With DFT (r2SCAN), we obtain for tantalum in an interstitial position (Taᵢ) in 3C-silicon carbide a distance between Ta and its nearest neighbor C in the +4 charge state of 1.97 Å, a distance between Ta and its nearest neighbor C in the +3 charge state of 1.87 Å, a distance between Ta and its nearest neighbor C in the +2 charge state of 1.92 Å and a distance between Ta and its nearest neighbor C in the 0 charge state of 1.91 Å.